Calculations on rhombohedral BaPt6Al12 [R-3m] with r2SCAN yield a resistivity times mean free path along worst axis of 79.6 ×10⁻¹⁶ Ω m². With r2SCAN, we obtain for monoclinic WMo2 [C2/m] a mean Bader charge (W) of -0.10 e and a mean Bader charge (Mo) of 0.05 e. Calculations on monoclinic SrBiCuOSe2 [P21/m] with r²SCAN shifted to the HSE06 gap yield a refractive index at 589 nm (at 42° from c) of 2.59, a refractive index at 589 nm (along b) of 3.71 and a refractive index at 589 nm (at 18° from a) of 3.94. With r2SCAN, we obtain for rhombohedral YHfAs2 [R-3m] a volume of 21.9 Å³ per atom. With r2SCAN, we obtain for EuPd2Sn2 [P4/nmm] a states at the Fermi level of 0.63 per eV per atom. With r2SCAN, we obtain for trigonal TaV8W3 [P3m1] an interband ε2 (0.5 eV) of 44, an interband ε2 (0.75 eV) of 41, an interband ε2 (1 eV) of 41, an interband ε2 (1.25 eV) of 40, an interband ε2 (1.5 eV) of 39 and an interband ε2 (2 eV) of 36. With r2SCAN, we obtain for tetragonal Sr2Au4Ga3Bi [P-4m2] a states at Fermi level with spin-orbit coupling of 0.45 per eV per atom. Calculations on rhombohedral SrCaIn4O8 [R3m] with r2SCAN yield an electron density of states mass of 0.23 m_e, an effective density of conduction states at 300 K of 2.9e+18 per cm³, a distance to the next conduction band of 4.00 eV, a hole mass of 8.0 m_e, a hole density of states mass of 17 m_e and an effective density of valence states at 300 K of 1.8e+21 per cm³. Calculations on orthorhombic CaMgB14 [Imma] with r2SCAN yield a formation energy of -0.27 eV per atom. With r²SCAN+rVV10, we obtain for C17H16O [P21] a volume of 8.5 Å³ per atom. With r2SCAN, we obtain for rhombohedral Sr2CaRh3O8 [R3m] a largest spin moment within a sphere of 0.17 μB. With r2SCAN, we obtain for V2PdPt5 [Pbam] a magnetisation of 0.27 T and a spin polarisation at Fermi level of 63 %. Calculations on rhombohedral Yb6RuO12 [R-3] with r2SCAN yield a states at Fermi level with spin-orbit coupling of 0.55 per eV per atom. With r2SCAN, we obtain for monoclinic Mo2Al8Si [C2/m] an interband ε2 (3 eV) of 25 and an interband ε2 (5 eV) of 15. With r2SCAN, we obtain for BaPtCuGa5 [Imm2] a mean Bader charge (Ba) of 1.24 e, a mean Bader charge (Pt) of -1.40 e, a mean Bader charge (Cu) of -0.49 e and a mean Bader charge (Ga) of 0.13 e. Calculations on SrAg2SnSe2S2 [C2] with r²SCAN + SOC yield a valence spin splitting of 0.00 meV, a conduction spin splitting of 0.00 meV and a conduction spin splitting coefficient α of 0.18 eV Å. Calculations on monoclinic NpPuO5 [C2/c] with r²SCAN+U yield a sizes of spin moments (with spin-orbit coupling, Np) of 1.48 μB, a sizes of spin moments (with spin-orbit coupling, Pu) of 2.56 μB and a net spin moment (with spin-orbit coupling) of 4.72 μB per formula unit. With r2SCAN, we obtain for Sc2Pd4GeSi [Amm2] a mean interband ε2 from 800 to 2500 nm of 28. With r²SCAN+rVV10 shifted to the HSE06 gap, we obtain for triclinic NpSe4Cl6 [P-1] a refractive index at 589 nm (at 13° from a) of 2.01, a refractive index at 589 nm (at 20° from c) of 2.28 and a refractive index at 589 nm (at 37° from b) of 2.79. Calculations on hexagonal SrHgOSe [P63mc] with r2SCAN yield a mean Bader charge (Sr) of 1.59 e, a mean Bader charge (Hg) of 0.50 e, a mean Bader charge (O) of -1.31 e and a mean Bader charge (Se) of -0.78 e. Calculations on tetragonal Mg2Cu6As5 [I4/mmm] with r2SCAN yield an interband ε2 (0.5 eV) of 54, an interband ε2 (0.75 eV) of 53, an interband ε2 (1 eV) of 39, an interband ε2 (1.25 eV) of 32, an interband ε2 (1.5 eV) of 18 and an interband ε2 (2 eV) of 8.1. Calculations on monoclinic Li4MnV3O8 [C2/m] with HSE06 yield a calculated band gap of 2.20 eV. Calculations on trigonal Sr2MgZn6 [P-3m1] with r2SCAN yield a states at the Fermi level per eV per atom of its element (Sr 4d) of 0.83 and a states at the Fermi level per eV per atom of its element (Zn 3d) of 0.006. Calculations on orthorhombic Cs2CdZnSb2 [Ibam] with r²SCAN+rVV10 yield a states at the Fermi level of 0.12 per eV per atom.